Relaxed structures from a DFT study of interstitial Na at the 90° Shockley partial in Si (Fd-3m)

They can include metastable forms and reference structures, such as a clean host or a free molecule. Learned potentials proposed many of the starting structures, and made any amorphous part.

The defect in the dipole's cell (NaSi576, charge +1), relaxed in r2SCAN:
577
Lattice="18.8433 -18.9121 -0.0004 21.0148 18.9121 -0.0003 0 0 15.3992" pbc="T T T"
Si 23.083 -12.99 0.045
Si 18.676 -12.195 0.041
Si 25.256 -12.159 0.036
Si 11.929 -9.846 0.033
Si 14.168 -9.045 0
Si 9.706 -5.786 0.047
Si 30.72 5.794 0.044
Si 26.256 9.058 0
Si 21.787 9.851 -0.002
Si 28.495 9.859 0.033
Si 15.168 12.161 0.045
Si 21.757 12.211 0.043
Si 21.011 -16.149 0.105
Si 16.568 -15.334 0.097
Si 16.461 -12.977 0.051
Si 7.476 -6.655 0.053
Si 9.696 -3.37 0.068
Si 31.763 -2.893 0.145
Si 5.071 -2.747 0.111
Si 35.368 2.788 0.119
Si 8.649 2.897 0.128
Si 30.73 3.374 0.063
Si 4.344 3.57 0.103
Si 32.948 6.667 0.052
Si 17.349 12.972 0.059
Si 23.972 12.999 0.051
Si 23.875 15.358 0.097
Si 19.438 16.165 0.115
Si 37.973 -0.388 0.206
Si 2.489 0.406 0.199
Si 17.28 15.316 0.178
Si 4.745 -0.392 0.263
Si 35.737 0.447 0.33
Si 31.332 -0.612 0.53
Si 9.094 0.619 0.532
Si 29.06 -0.619 1.425
Si 11.362 0.629 1.421
Si 15.743 -0.394 1.686
Si 18.005 0.397 1.748
Si 24.67 0.41 1.692
Si 26.365 -5.924 1.843
Si 26.423 -3.586 1.802
Si 13.147 -3.471 1.822
Si 19.893 -3.539 1.824
Si 28.638 -2.899 1.786
Si 15.447 -2.739 1.815
Si 22.127 -2.732 1.815
Si 22.409 -0.383 1.75
Si 18.286 2.746 1.811
Si 24.972 2.754 1.816
Si 11.777 2.91 1.782
Si 27.273 3.486 1.823
Si 13.992 3.596 1.799
Si 20.522 3.552 1.822
Si 14.054 5.933 1.841
Si 15.294 -9.833 1.93
Si 21.945 -9.841 1.916
Si 28.518 -9.799 1.863
Si 17.525 -9.05 1.917
Si 24.141 -9.036 1.905
Si 30.735 -6.791 1.862
Si 17.556 -6.688 1.874
Si 24.159 -6.693 1.864
Si 13.084 -5.851 1.878
Si 19.788 -5.897 1.865
Si 20.631 5.911 1.864
Si 27.338 5.866 1.878
Si 16.259 6.701 1.864
Si 22.864 6.702 1.874
Si 9.686 6.797 1.858
Si 16.282 9.044 1.909
Si 22.899 9.064 1.918
Si 11.902 9.805 1.865
Si 18.481 9.843 1.922
Si 25.131 9.848 1.93
Si 17.703 -16.136 2.03
Si 19.9 -15.344 2.022
Si 13.091 -13.005 1.984
Si 19.789 -12.988 1.972
Si 15.32 -12.202 1.969
Si 21.986 -12.195 1.963
Si 10.813 -9.021 1.958
Si 10.827 -6.617 1.96
Si 32.914 -5.987 1.973
Si 6.32 -5.886 1.984
Si 6.248 -3.514 2.022
Si 8.468 -2.648 2.029
Si 31.96 2.663 2.026
Si 5.442 2.769 2.038
Si 34.178 3.536 2.026
Si 7.57 3.661 2.04
Si 7.508 5.992 1.967
Si 29.597 6.628 1.958
Si 29.611 9.034 1.958
Si 18.45 12.194 1.977
Si 25.109 12.218 1.97
Si 20.644 13.001 1.976
Si 20.547 15.358 2.032
Si 22.742 16.153 2.033
Si 32.854 -3.657 2.051
Si 34.981 -2.759 2.063
Si 1.425 -0.398 2.12
Si 39.036 0.417 2.124
Si 34.618 -0.411 2.222
Si 5.813 0.423 2.211
Si 8.091 -0.311 2.392
Si 32.337 0.325 2.386
Si 12.375 -0.304 3.416
Si 28.045 0.317 3.419
Si 25.751 -0.394 3.588
Si 14.668 0.407 3.587
Si 29.645 -3.749 3.734
Si 16.548 -3.535 3.746
Si 23.196 -3.528 3.741
Si 18.808 -2.747 3.743
Si 25.418 -2.737 3.717
Si 12.025 -2.645 3.739
Si 19.08 -0.397 3.68
Si 21.335 0.412 3.681
Si 14.998 2.75 3.716
Si 28.398 2.658 3.738
Si 21.608 2.763 3.744
Si 17.22 3.54 3.74
Si 23.869 3.551 3.747
Si 10.775 3.758 3.733
Si 18.638 -9.837 3.847
Si 25.224 -9.824 3.835
Si 14.168 -9.043 3.849
Si 20.852 -9.045 3.836
Si 27.421 -9.05 3.79
Si 14.196 -6.663 3.807
Si 20.881 -6.687 3.794
Si 27.421 -6.73 3.771
Si 29.64 -6.054 3.773
Si 16.45 -5.898 3.793
Si 23.095 -5.884 3.783
Si 17.325 5.896 3.784
Si 23.971 5.913 3.794
Si 10.78 6.062 3.771
Si 12.999 6.738 3.77
Si 19.54 6.695 3.795
Si 26.225 6.678 3.808
Si 13.001 9.058 3.791
Si 19.575 9.052 3.84
Si 15.198 9.831 3.838
Si 21.788 9.85 3.849
Si 16.561 -15.341 3.943
Si 16.458 -12.982 3.899
Si 23.085 -12.989 3.894
Si 18.674 -12.197 3.89
Si 25.257 -12.157 3.885
Si 11.929 -9.84 3.883
Si 7.476 -6.655 3.903
Si 9.706 -5.786 3.898
Si 9.697 -3.37 3.918
Si 30.728 3.385 3.914
Si 30.719 5.801 3.896
Si 32.947 6.676 3.9
Si 26.256 9.058 3.851
Si 28.495 9.858 3.883
Si 15.169 12.164 3.89
Si 21.759 12.21 3.894
Si 17.342 12.997 3.899
Si 23.974 12.998 3.901
Si 23.879 15.357 3.948
Si 21.014 -16.148 3.954
Si 31.771 -2.887 3.983
Si 5.074 -2.748 3.962
Si 37.953 -0.391 4.046
Si 2.498 0.408 4.046
Si 35.363 2.766 3.957
Si 8.649 2.897 3.978
Si 4.346 3.571 3.952
Si 17.248 15.35 3.963
Si 19.423 16.164 3.958
Si 4.75 -0.392 4.112
Si 35.695 0.41 4.107
Si 31.332 -0.607 4.376
Si 9.093 0.619 4.383
Si 29.061 -0.617 5.272
Si 11.362 0.629 5.271
Si 15.743 -0.394 5.537
Si 24.675 0.409 5.537
Si 26.425 -3.586 5.649
Si 28.64 -2.898 5.629
Si 22.413 -0.383 5.598
Si 18.004 0.397 5.598
Si 11.777 2.911 5.631
Si 13.992 3.596 5.649
Si 28.519 -9.798 5.712
Si 30.735 -6.79 5.708
Si 17.557 -6.687 5.723
Si 24.16 -6.692 5.712
Si 13.084 -5.851 5.728
Si 19.789 -5.897 5.713
Si 26.366 -5.923 5.69
Si 13.147 -3.471 5.672
Si 19.894 -3.538 5.671
Si 15.447 -2.739 5.666
Si 22.128 -2.732 5.659
Si 18.286 2.746 5.661
Si 24.973 2.753 5.665
Si 27.273 3.485 5.671
Si 20.522 3.551 5.673
Si 14.054 5.934 5.69
Si 20.632 5.91 5.716
Si 27.339 5.865 5.728
Si 16.259 6.703 5.714
Si 22.864 6.702 5.724
Si 9.687 6.798 5.708
Si 11.902 9.806 5.714
Si 13.091 -13.001 5.828
Si 19.79 -12.987 5.821
Si 15.321 -12.201 5.817
Si 21.987 -12.194 5.812
Si 15.294 -9.831 5.778
Si 21.946 -9.841 5.765
Si 10.814 -9.021 5.81
Si 17.526 -9.049 5.766
Si 24.142 -9.036 5.754
Si 10.827 -6.617 5.811
Si 32.914 -5.984 5.818
Si 6.321 -5.886 5.834
Si 7.508 5.993 5.816
Si 29.596 6.633 5.808
Si 16.282 9.046 5.758
Si 29.61 9.037 5.809
Si 22.9 9.064 5.769
Si 18.479 9.848 5.768
Si 25.131 9.848 5.781
Si 18.447 12.201 5.812
Si 25.109 12.218 5.821
Si 20.643 13.001 5.824
Si 17.704 -16.134 5.873
Si 19.901 -15.343 5.87
Si 32.853 -3.653 5.893
Si 6.249 -3.514 5.874
Si 34.981 -2.757 5.885
Si 8.468 -2.648 5.88
Si 31.96 2.667 5.875
Si 5.442 2.77 5.888
Si 34.178 3.542 5.859
Si 7.57 3.661 5.89
Si 20.543 15.357 5.87
Si 22.739 16.153 5.878
Si 1.429 -0.398 5.96
Si 34.615 -0.41 6.038
Si 39.042 0.419 5.951
Si 5.813 0.423 6.062
Si 8.091 -0.311 6.242
Si 32.337 0.329 6.232
Si 12.374 -0.303 7.267
Si 28.046 0.316 7.267
Si 25.75 -0.395 7.437
Si 14.668 0.407 7.437
Si 19.081 -0.397 7.529
Si 21.336 0.411 7.528
Si 27.42 -9.051 7.639
Si 20.88 -6.686 7.643
Si 27.419 -6.731 7.619
Si 29.638 -6.056 7.62
Si 16.45 -5.898 7.643
Si 23.094 -5.884 7.631
Si 29.641 -3.752 7.577
Si 16.549 -3.536 7.596
Si 23.19 -3.528 7.587
Si 18.81 -2.748 7.593
Si 25.408 -2.736 7.558
Si 12.025 -2.644 7.59
Si 28.397 2.658 7.588
Si 14.998 2.75 7.566
Si 21.609 2.761 7.594
Si 17.22 3.54 7.59
Si 23.87 3.551 7.596
Si 10.775 3.758 7.582
Si 17.325 5.897 7.634
Si 23.971 5.913 7.644
Si 10.78 6.062 7.62
Si 12.999 6.739 7.62
Si 19.539 6.7 7.645
Si 13 9.059 7.641
Si 16.464 -12.972 7.747
Si 23.084 -12.99 7.744
Si 18.678 -12.192 7.739
Si 25.256 -12.158 7.735
Si 11.93 -9.843 7.733
Si 18.639 -9.834 7.696
Si 25.223 -9.825 7.684
Si 14.169 -9.044 7.699
Si 20.853 -9.044 7.685
Si 14.197 -6.663 7.657
Si 9.706 -5.786 7.748
Si 30.719 5.803 7.745
Si 26.226 6.678 7.658
Si 19.572 9.059 7.689
Si 26.256 9.058 7.701
Si 15.197 9.833 7.688
Si 21.787 9.851 7.699
Si 28.495 9.859 7.734
Si 15.166 12.167 7.737
Si 21.757 12.211 7.743
Si 17.344 12.985 7.743
Si 21.012 -16.148 7.803
Si 16.572 -15.328 7.789
Si 7.476 -6.654 7.754
Si 9.697 -3.37 7.769
Si 31.766 -2.888 7.827
Si 5.071 -2.747 7.811
Si 35.37 2.802 7.789
Si 8.649 2.897 7.827
Si 30.725 3.388 7.76
Si 4.344 3.57 7.802
Si 32.949 6.67 7.75
Si 23.972 12.999 7.751
Si 17.261 15.335 7.771
Si 23.875 15.358 7.796
Si 19.43 16.164 7.802
Si 37.985 -0.387 7.88
Si 2.491 0.407 7.895
Si 35.755 0.46 7.862
Si 4.746 -0.391 7.962
Si 31.327 -0.609 8.217
Si 9.093 0.619 8.233
Si 29.058 -0.617 9.126
Si 11.362 0.629 9.122
Si 15.743 -0.394 9.386
Si 22.409 -0.384 9.446
Si 18.005 0.397 9.448
Si 24.67 0.409 9.383
Si 26.361 -5.929 9.539
Si 26.403 -3.59 9.491
Si 13.148 -3.471 9.522
Si 19.895 -3.539 9.522
Si 28.612 -2.898 9.458
Si 15.448 -2.739 9.515
Si 22.13 -2.733 9.51
Si 18.286 2.746 9.511
Si 24.972 2.753 9.515
Si 11.778 2.911 9.482
Si 27.273 3.486 9.52
Si 13.992 3.597 9.499
Si 20.522 3.552 9.522
Si 14.054 5.935 9.54
Si 15.294 -9.832 9.629
Si 21.943 -9.842 9.615
Si 28.517 -9.799 9.562
Si 17.526 -9.05 9.616
Si 24.139 -9.039 9.604
Si 30.734 -6.787 9.556
Si 17.557 -6.688 9.573
Si 24.155 -6.695 9.561
Si 13.084 -5.851 9.578
Si 19.789 -5.897 9.563
Si 20.631 5.911 9.564
Si 27.339 5.866 9.578
Si 16.259 6.703 9.563
Si 22.864 6.702 9.574
Si 9.687 6.797 9.557
Si 16.282 9.047 9.607
Si 22.899 9.065 9.618
Si 11.903 9.807 9.563
Si 25.131 9.848 9.63
Si 18.477 9.854 9.619
Si 17.701 -16.132 9.724
Si 19.899 -15.343 9.72
Si 13.094 -13.009 9.68
Si 19.788 -12.988 9.671
Si 15.322 -12.202 9.668
Si 21.986 -12.196 9.662
Si 10.814 -9.023 9.66
Si 10.827 -6.618 9.661
Si 32.916 -5.981 9.67
Si 6.32 -5.886 9.684
Si 32.834 -3.647 9.748
Si 6.247 -3.513 9.723
Si 35.009 -2.75 9.678
Si 8.467 -2.648 9.73
Si 31.957 2.678 9.722
Si 5.441 2.769 9.738
Si 34.185 3.53 9.714
Si 7.569 3.661 9.74
Si 7.508 5.992 9.666
Si 29.596 6.631 9.66
Si 29.611 9.036 9.66
Si 18.444 12.21 9.668
Si 25.108 12.219 9.67
Si 20.642 13.004 9.674
Si 20.538 15.36 9.723
Si 22.736 16.154 9.729
Si 1.422 -0.397 9.813
Si 34.709 -0.314 9.786
Si 39.034 0.422 9.808
Si 5.809 0.423 9.912
Si 8.089 -0.31 10.092
Si 32.341 0.343 10.053
Si 12.375 -0.303 11.116
Si 28.028 0.32 11.112
Si 25.738 -0.395 11.284
Si 14.668 0.407 11.286
Si 29.508 -3.805 11.427
Si 16.549 -3.536 11.446
Si 23.192 -3.529 11.439
Si 18.81 -2.748 11.443
Si 25.412 -2.738 11.415
Si 12.025 -2.645 11.439
Si 19.081 -0.397 11.379
Si 21.336 0.411 11.379
Si 28.396 2.659 11.438
Si 14.998 2.75 11.415
Si 21.608 2.762 11.443
Si 17.22 3.54 11.439
Si 23.869 3.55 11.446
Si 10.775 3.758 11.432
Si 18.637 -9.837 11.546
Si 25.213 -9.834 11.534
Si 27.408 -9.068 11.49
Si 14.169 -9.045 11.55
Si 20.852 -9.046 11.535
Si 27.398 -6.753 11.471
Si 14.197 -6.664 11.507
Si 20.879 -6.688 11.493
Si 29.618 -6.099 11.474
Si 16.45 -5.899 11.493
Si 23.093 -5.886 11.482
Si 17.325 5.897 11.483
Si 23.971 5.913 11.493
Si 10.78 6.063 11.471
Si 12.999 6.74 11.47
Si 19.539 6.7 11.494
Si 26.225 6.678 11.507
Si 13.001 9.06 11.491
Si 19.572 9.059 11.538
Si 15.198 9.833 11.537
Si 21.787 9.852 11.548
Si 16.567 -15.337 11.644
Si 16.46 -12.979 11.599
Si 23.081 -12.994 11.594
Si 18.675 -12.196 11.59
Si 25.252 -12.165 11.585
Si 11.93 -9.847 11.583
Si 7.476 -6.655 11.603
Si 9.706 -5.786 11.598
Si 9.696 -3.37 11.618
Si 30.728 3.382 11.617
Si 30.719 5.799 11.597
Si 32.95 6.666 11.601
Si 26.256 9.058 11.55
Si 28.495 9.859 11.584
Si 15.169 12.167 11.588
Si 21.756 12.212 11.592
Si 17.338 13.008 11.596
Si 23.971 13 11.601
Si 23.873 15.359 11.646
Si 21.009 -16.15 11.654
Si 31.608 -2.987 11.695
Si 5.069 -2.747 11.661
Si 37.975 -0.384 11.743
Si 2.487 0.406 11.747
Si 35.367 2.782 11.659
Si 8.649 2.897 11.677
Si 4.342 3.567 11.652
Si 17.248 15.367 11.66
Si 19.427 16.169 11.657
Na 33.735 -1.609 11.76
Si 4.743 -0.391 11.812
Si 35.733 0.436 11.802
Si 31.242 -0.617 12.069
Si 9.093 0.62 12.082
Si 29.004 -0.616 12.984
Si 11.362 0.629 12.971
Si 15.743 -0.394 13.236
Si 24.671 0.408 13.238
Si 22.41 -0.384 13.298
Si 18.005 0.397 13.297
Si 11.777 2.911 13.331
Si 13.992 3.597 13.348
Si 28.515 -9.801 13.413
Si 30.731 -6.794 13.415
Si 17.556 -6.689 13.423
Si 24.154 -6.696 13.413
Si 13.084 -5.852 13.428
Si 19.788 -5.898 13.414
Si 26.359 -5.929 13.393
Si 26.398 -3.59 13.359
Si 13.148 -3.471 13.371
Si 19.895 -3.539 13.372
Si 28.609 -2.903 13.352
Si 15.448 -2.739 13.365
Si 22.13 -2.733 13.362
Si 18.286 2.746 13.361
Si 24.971 2.753 13.365
Si 27.272 3.485 13.371
Si 20.522 3.552 13.372
Si 14.054 5.935 13.39
Si 20.631 5.911 13.414
Si 27.339 5.865 13.427
Si 16.259 6.703 13.413
Si 22.864 6.702 13.423
Si 9.686 6.795 13.408
Si 11.901 9.802 13.415
Si 13.092 -13.014 13.533
Si 19.788 -12.989 13.522
Si 15.319 -12.206 13.518
Si 21.985 -12.197 13.513
Si 15.293 -9.835 13.479
Si 21.943 -9.843 13.466
Si 17.525 -9.052 13.466
Si 10.814 -9.023 13.509
Si 24.138 -9.039 13.455
Si 10.827 -6.618 13.51
Si 32.915 -5.996 13.521
Si 6.32 -5.886 13.533
Si 7.507 5.991 13.516
Si 29.596 6.63 13.51
Si 16.282 9.047 13.457
Si 29.611 9.035 13.509
Si 22.899 9.065 13.467
Si 25.131 9.848 13.48
Si 18.477 9.855 13.466
Si 18.444 12.211 13.513
Si 25.108 12.219 13.519
Si 20.642 13.003 13.524
Si 17.701 -16.134 13.579
Si 19.898 -15.344 13.571
Si 32.838 -3.667 13.613
Si 6.247 -3.513 13.572
Si 8.467 -2.648 13.579
Si 31.962 2.644 13.572
Si 5.44 2.769 13.588
Si 34.18 3.523 13.573
Si 7.569 3.66 13.59
Si 20.539 15.359 13.574
Si 22.736 16.154 13.58
Si 35.031 -2.799 13.692
Si 1.421 -0.398 13.668
Si 39.031 0.42 13.668
Si 34.697 -0.37 13.849
Si 5.809 0.423 13.761
Si 8.089 -0.31 13.941
Si 32.342 0.293 13.926
Si 12.375 -0.303 14.966
Si 28.028 0.322 14.986
Si 25.738 -0.396 15.142
Si 14.668 0.407 15.136
Si 19.081 -0.397 15.229
Si 21.336 0.411 15.229
Si 27.419 -9.052 15.34
Si 20.879 -6.688 15.344
Si 27.417 -6.733 15.322
Si 29.636 -6.058 15.326
Si 16.45 -5.899 15.343
Si 23.093 -5.886 15.334
Si 29.638 -3.754 15.289
Si 16.549 -3.536 15.296
Si 23.187 -3.529 15.294
Si 18.81 -2.748 15.293
Si 25.405 -2.737 15.276
Si 12.025 -2.645 15.288
Si 28.395 2.661 15.289
Si 14.998 2.75 15.265
Si 21.608 2.762 15.293
Si 17.22 3.54 15.289
Si 23.87 3.55 15.296
Si 10.775 3.757 15.282
Si 17.325 5.897 15.333
Si 23.971 5.913 15.343
Si 10.78 6.062 15.321
Si 12.999 6.737 15.32
Si 19.539 6.7 15.343
Si 13 9.056 15.342
Si 18.638 -9.836 15.397
Si 25.222 -9.825 15.385
Si 20.852 -9.045 15.386
Si 14.196 -6.664 15.357
Si 26.225 6.678 15.357
Si 19.572 9.059 15.386
Si 15.198 9.828 15.388
